In4S4TeSe in P1 was studied in PBEsol (remark: doubtful: it includes the strain energy of another functional's geometry), where its energy of mixing from In2S2Se and In2S2Te in the C2 structure equals 1.809 meV/atom.